| Formula | Space group | System | Method | Calculated largest Eg near the Fermi energy [eV] | Calculated energy gap between occupied and unoccupied states [eV] |
|---|---|---|---|---|---|
| K3ReC4N4O2 | P-1 | - | HISS | 4.871 | 4.871 |
| CaHfN2 | R-3m | P substituting for N, 1 in 14 | LDA | 0.274 | 0.274 |